Ti₃Ta₃Al₂C₄ [P3̄m1, No. 164], neutral titanium interstitial, 48-atom supercell, elemental reference states by DFT-PBEsol (remark: doubtful) → E_form 3.0 eV
cubic strontium titanate, neutral oxygen-site vacancy, 40-atom supercell, elemental reference states by r2SCAN+rVV10 (remark: doubtful: it includes the strain energy of another functional's geometry) → E_form 6.1 eV
TaSi₃C₄ [P3m1, No. 156], neutral silicon-site vacancy (site 2 of 3), 32-atom supercell, elemental reference states by DFT-PBE → E_form 5.5 eV
TaWN₂ [Pmm2, No. 25], neutral tungsten-site vacancy, 32-atom supercell, elemental reference states by optB86b-vdW (remark: doubtful: it includes the strain energy of another functional's geometry) → E_form -1.7 eV
cadmium chloride (CdCl₂), neutral chlorine-site vacancy in a sheet, biaxial ε∥ = +0.8%, cell size 36 atoms, Cl-rich chemical potentials by PBE+D4 (remark: doubtful: it includes the strain energy of another functional's geometry) → E_form 3.6 eV
Ba₂MnO₃ [C2/c, No. 15], neutral manganese-site vacancy, 24-atom supercell, elemental reference states by r2SCAN+rVV10 (remark: not the ground state; doubtful: it includes the strain energy of another functional's geometry) → E_form 2.0 eV
D019 ZrNi₃, neutral nickel-site vacancy, Ni-rich case, periodic cell with 24 atoms by r2SCAN+rVV10 (remark: doubtful: it includes the strain energy of another functional's geometry) → E_form 1.7 eV
Cd2SnO4 [Fd-3m], neutral Cd vacancy, 28-atom cell, from the pure elements by MACE-MPA-0+D3(BJ) (machine-learned potential) → E_form 4.7 eV
yttrium platinum bismuthide (YPtBi) [F4̄3m, No. 216], neutral bismuth-site vacancy, 24-atom supercell, elemental reference states by DFT-r2SCAN → E_form 3.3 eV
Au₇Cu [C2/m, No. 12], neutral oxygen interstitial, Au-rich case, periodic cell with 24 atoms by DFT-PBE (remark: doubtful) → E_form 0.4 eV
KBe₂BO₃F₂ [R32, No. 155], neutral fluorine-site vacancy, 36-atom supercell, elemental reference states by DFT-PBEsol → E_form 6.7 eV
K3NbO8 [I-42m], neutral O vacancy (5-fold site), 24-atom cell, from the pure elements by DFT-r2SCAN → E_form -0.1 eV
Be₁₀HfZr [P6/mmm, No. 191], neutral beryllium-site vacancy (site 3 of 3), 36-atom supercell, elemental reference states by DFT-r2SCAN → E_form 2.7 eV
barium calcium tungstate (Ba₂CaWO₆) [I4/m, No. 87], neutral barium-site vacancy, 40-atom supercell, elemental reference states by DFT-PBE (remark: doubtful: it includes the strain energy of another functional's geometry) → E_form 8.2 eV
lithium arsenide (Li₃As) [P6/mmm, No. 191], neutral lithium-site vacancy (2-fold site), As-rich case, periodic cell with 32 atoms by DFT-PBE → E_form 1.2 eV
Ge5Si3 [P3m1], neutral Si vacancy (site 3 of 3), 32-atom cell, Ge-rich by PET-OMAD-S (machine-learned potential) → E_form 2.5 eV
InGa₃N₄ [P6₃mc, No. 186], neutral nitrogen interstitial, 48-atom supercell, elemental reference states by DFT-r2SCAN → E_form 3.7 eV
TiNbSiGe [Cm, No. 8], neutral titanium-site vacancy, 32-atom supercell, elemental reference states by r2SCAN+SOC (remark: doubtful: it includes the strain energy of another functional's geometry) → E_form 2.2 eV
LiSbTe₂ [P3̄m1, No. 164], neutral tellurium-site vacancy, 36-atom supercell, elemental reference states by DFT-PBEsol (remark: doubtful) → E_form 1.6 eV
Zr₂TaC₃ [P3̄m1, No. 164], neutral zirconium-site vacancy, 24-atom supercell, elemental reference states by PET-MAD-S 1.6 (machine-learned potential) → E_form 7.8 eV
fluorite-type niobium dihydride, neutral hydrogen-site vacancy, Nb-rich case, periodic cell with 48 atoms by DFT-r2SCAN → E_form -0.1 eV
defect chalcopyrite zinc indium selenide, neutral indium antisite on the zinc site, referenced to the elemental phases, 35 atoms per supercell, biaxial ε∥ = -1% in (001) by DFT-PBEsol (remark: doubtful) → E_form 1.0 eV
InGaAlP₃ [Imm2, No. 44], neutral aluminum interstitial, 30-atom supercell, elemental reference states by DFT-PBEsol (remark: doubtful: it includes the strain energy of another functional's geometry) → E_form 3.0 eV
PtPdSi [F-43m], neutral Si interstitial, 24-atom cell, from the pure elements by rev-vdW-DF2 (remark: doubtful: it includes the strain energy of another functional's geometry) → E_form 1.6 eV